transition-state theory on rev-vdW-DF2//r2SCAN+rVV10 gives the reaction C11H19O2* + H2O → Hthd + OH* at a full inhibitor layer of 2,2,6,6-tetramethyl-3,5-heptanedione (enol) (bound by Hthd + NH2* → C11H19O2* + NH3; 1.7 per nm²) on amorphous Si3N4 with 4.3×10¹⁴ cm⁻² NH2 and 4.3×10¹⁴ cm⁻² NH (1.16 nm² cell, gas at 10 Pa) (remark: r2SCAN+rVV10 missed its lab check on layers' densities and losses; crowded by its periodic images; its edge-sharing tetrahedra may be unusually reactive; one patch of a glass that a learned potential made; the slab has a lower form) a log10 of the net rate per site in s⁻¹ at 150 °C, ignoring competing reactions of -6.4, a log10 of the net rate per site in s⁻¹ at 250 °C, ignoring competing reactions of -5.3, a log10 of the net rate per site in s⁻¹ at 350 °C, ignoring competing reactions of -4.6 and a log10 of the net rate per site in s⁻¹ at 450 °C, ignoring competing reactions of -4.0.
transition-state theory on HSE06-D3(BJ)//r2SCAN+rVV10 gives the reaction MoOCl4 → MoOCl3* + Cl* on amorphous SiO2 with 4.1 × 10¹⁴ F atoms/cm² (1.45 nm² cell, gas at 10 Pa) (remark: r2SCAN+rVV10 missed its lab check on sticking probabilities; one patch of a glass that a learned potential made; the slab has a lower form; with estimated vibrations) a log10 of the net rate per site in s⁻¹ at 150 °C, ignoring competing reactions of -25.3, a log10 of the net rate per site in s⁻¹ at 250 °C, ignoring competing reactions of -20.7, a log10 of the net rate per site in s⁻¹ at 350 °C, ignoring competing reactions of -17.5 and a log10 of the net rate per site in s⁻¹ at 450 °C, ignoring competing reactions of -15.2.
transition-state theory on HSE06-D3(BJ)//r2SCAN+rVV10 gives the reaction O-H* + HfCp(NMe2)3 → O-Hf(NMe2)3* + CpH (HfCp(NMe2)3 = (cyclopentadienyl)tris(dimethylamido)hafnium) on OH-covered m-HfO2(-111) (terminal hydroxyls: 2.3 nm⁻², bridging hydroxyls: 2.3 nm⁻²) (1.31 nm² cell, gas at 10 Pa) (remark: r2SCAN+rVV10 missed its lab check on sticking probabilities; a lower path may exist; with estimated vibrations) a log10 of the net rate per site in s⁻¹ at 150 °C, ignoring competing reactions of 2.6, a log10 of the net rate per site in s⁻¹ at 250 °C, ignoring competing reactions of 1.4, a log10 of the net rate per site in s⁻¹ at 350 °C, ignoring competing reactions of 0.5 and a log10 of the net rate per site in s⁻¹ at 450 °C, ignoring competing reactions of -0.1.
transition-state theory on rev-vdW-DF2//r2SCAN+rVV10 predicts that the reaction Hf(OiPr)4 → C12H27HfO4* + H* (by C-H scission; Hf(OiPr)4 = tetraisopropoxohafnium) at a full inhibitor layer of aniline (bound by aniline → C6H6N* + ½ H2; 2.7 per nm²) on bare W(110) surface (1.48 nm² cell, gas at 10 Pa) (remark: not checked against measurements; assumes that the H is carried off; with estimated vibrations) has a log10 of the net rate per site in s⁻¹ at 150 °C, ignoring competing reactions of -7.7, a log10 of the net rate per site in s⁻¹ at 250 °C, ignoring competing reactions of -7.5 and a log10 of the net rate per site in s⁻¹ at 350 °C, ignoring competing reactions of -7.3.
transition-state theory on r2SCAN+rVV10 predicts that the reaction MoO2(acac)2 → C10H13MoO6* + H* (by C-H scission, on the surface's metal atoms; MoO2(acac)2 = bis(acetylacetonato)dioxomolybdenum) at a full inhibitor layer of aniline (bound by aniline → C6H6N* + ½ H2; 4.5 per nm²) on clean (100)-oriented TiN surface (1.78 nm² cell, gas at 10 Pa) (remark: not checked against measurements; from a constrained structure, not a true saddle; its electronic state is in doubt; the final products' energy is unknown; with estimated vibrations) has a log10 of the net rate per site in s⁻¹ at 150 °C, ignoring competing reactions of -39.0, a log10 of the net rate per site in s⁻¹ at 250 °C, ignoring competing reactions of -32.6 and a log10 of the net rate per site in s⁻¹ at 350 °C, ignoring competing reactions of -28.3.
transition-state theory on optB88-vdW//r2SCAN+rVV10 gives the reaction RuCp2 → Ru(C5H5)* + C5H5* (RuCp2 = bis(cyclopentadienyl)ruthenium) on H/Ru(0001) (θ = 1 ML, fcc hollows) (1.01 nm² cell, gas at 10 Pa) (remark: r2SCAN+rVV10 missed its lab check on sticking probabilities; another reaction may be faster; the product can fall back, so it assumes a further step that takes 1 s; the saddle covers only part of the step; the saddle may be that of another motion; with estimated vibrations) a log10 of the net rate per site in s⁻¹ at 150 °C, ignoring competing reactions of -15.3, a log10 of the net rate per site in s⁻¹ at 250 °C, ignoring competing reactions of -14.5, a log10 of the net rate per site in s⁻¹ at 350 °C, ignoring competing reactions of -14.2 and a log10 of the net rate per site in s⁻¹ at 450 °C, ignoring competing reactions of -14.0.
transition-state theory on optB88-vdW//r2SCAN+rVV10 predicts that the reaction [C2H3O2]* + Hf(OiPr)4 → OiPr* + [C2H3O2]Hf(OiPr)3* (Hf(OiPr)4 = tetraisopropoxohafnium) at a full inhibitor layer of acetic acid (bound by AcOH → C2H3O2* + ½ H2; 6.7 per nm²), less one molecule per cell, on bare Cu(111) (1.48 nm² cell, gas at 10 Pa) (remark: not checked against measurements; an unconfirmed saddle; the product can fall back, so it assumes a further step that takes 1 s; with estimated vibrations) has a log10 of the net rate per site in s⁻¹ at 150 °C, ignoring competing reactions of -3.3, a log10 of the net rate per site in s⁻¹ at 250 °C, ignoring competing reactions of -5.7 and a log10 of the net rate per site in s⁻¹ at 350 °C, ignoring competing reactions of -7.2.
transition-state theory on optB88-vdW//r2SCAN+rVV10 gives the reaction Hf(NMe2)4 → Hf(NMe2)3* + NMe2* (Hf(NMe2)4 = tetrakis(dimethylamido)hafnium) at a full inhibitor layer of butanethiol (bound by BuSH → C4H9S* + H*; 3.6 per nm²) on clean CoSi2(111) whose top three atomic planes are Si, Co and Si, in that order (1.10 nm² cell, gas at 10 Pa) (remark: not checked against measurements; a surface atom is drawn up, over an unknown barrier; from a constrained structure, not a true saddle; the final products' energy is unknown; with estimated vibrations) a log10 of the net rate per site in s⁻¹ at 150 °C, ignoring competing reactions of -59.3, a log10 of the net rate per site in s⁻¹ at 250 °C, ignoring competing reactions of -49.5 and a log10 of the net rate per site in s⁻¹ at 350 °C, ignoring competing reactions of -42.8.
transition-state theory on r2SCAN+rVV10 gives the reaction O-H* + HfCl4 → O-HfCl3* + HCl at a full inhibitor layer of ethanol (bound by EtOH + OH* → C2H5O* + H2O; 3.4 per nm²), less one molecule per cell, on amorphous MoO3 with an OH density of 4.1 nm⁻², as a model of native Mo oxide (1.46 nm² cell, gas at 10 Pa) (remark: not checked against measurements; from a constrained structure, not a true saddle; one patch of a glass that a learned potential made; the products lie above the transition state; with estimated vibrations) a log10 of the net rate per site in s⁻¹ at 150 °C, ignoring competing reactions of -2.5, a log10 of the net rate per site in s⁻¹ at 250 °C, ignoring competing reactions of 1.1 and a log10 of the net rate per site in s⁻¹ at 350 °C, ignoring competing reactions of 3.0.
transition-state theory on rev-vdW-DF2//r2SCAN+rVV10 gives the reaction [C6H5N]H* + Ru(EtCp)2 → [C6H5N]Ru(EtCp)* + EtCpH (Ru(EtCp)2 = bis(ethylcyclopentadienyl)ruthenium) at a full inhibitor layer of aniline (bound by aniline → C6H6N* + H*; 2.7 per nm²) on bare amorphous Al2O3 (1.11 nm² cell, gas at 10 Pa) (remark: not checked against measurements; an unconfirmed saddle; one patch of a glass that a learned potential made; the separated products may be too high; with estimated vibrations) a log10 of the net rate per site in s⁻¹ at 150 °C, ignoring competing reactions of -31.6, a log10 of the net rate per site in s⁻¹ at 250 °C, ignoring competing reactions of -25.7 and a log10 of the net rate per site in s⁻¹ at 350 °C, ignoring competing reactions of -21.7.
transition-state theory on r2SCAN+rVV10 gives the reaction MoOCl3* + H2 → MoHOCl2* + HCl on non-crystalline Ta2O5 with 4.7 OH nm⁻², on which O-H* + MoOCl4 → O-MoOCl3* + HCl has taken place (1.27 nm² cell, gas at 10 Pa) (remark: not checked against measurements; a lower path may exist; one patch of a glass that a learned potential made; the precursor's own reaction is doubtful; the slab has a lower form) a log10 of the net rate per site in s⁻¹ at 150 °C, ignoring competing reactions of -8.8, a log10 of the net rate per site in s⁻¹ at 250 °C, ignoring competing reactions of -6.7, a log10 of the net rate per site in s⁻¹ at 350 °C, ignoring competing reactions of -5.2 and a log10 of the net rate per site in s⁻¹ at 450 °C, ignoring competing reactions of -4.1.
transition-state theory on HSE06-D3(BJ)//r2SCAN+rVV10 predicts that the reaction Si-H* + MoCl5 → Si-Cl* + MoHCl4 at a full inhibitor layer of butanethiol (bound by BuSH + NH2* → C4H9S* + NH3; 3.4 per nm²) on Si(100)-(2×1), with one NH2 and one H on each dimer, and every NH2 on the same side of the row (1.18 nm² cell, gas at 10 Pa) (remark: not checked against measurements; from a constrained structure, not a true saddle; its electronic state is in doubt; the true top may be higher; with estimated vibrations) has a log10 of the net rate per site in s⁻¹ at 250 °C, ignoring competing reactions of -0.7, a log10 of the net rate per site in s⁻¹ at 400 °C, ignoring competing reactions of -1.0 and a log10 of the net rate per site in s⁻¹ at 550 °C, ignoring competing reactions of -1.2.
transition-state theory on optB88-vdW//r2SCAN+rVV10 gives the reaction MoO2Cl* + H2 → MoHOCl(OH)* on wurtzite CoO(0001) with 5.7 bridging OH per nm² (a model of cobalt's native oxide), carrying the product of MoO2Cl2 → MoO2Cl* + Cl* (1.40 nm² cell, gas at 10 Pa) (remark: not checked against measurements; other bonds change too; the product can fall back, so it assumes a further step that takes 1 s; this method nearly closes the oxide's gap; with estimated vibrations) a log10 of the net rate per site in s⁻¹ at 150 °C, ignoring competing reactions of -15.5, a log10 of the net rate per site in s⁻¹ at 250 °C, ignoring competing reactions of -14.4, a log10 of the net rate per site in s⁻¹ at 350 °C, ignoring competing reactions of -14.0 and a log10 of the net rate per site in s⁻¹ at 450 °C, ignoring competing reactions of -13.6.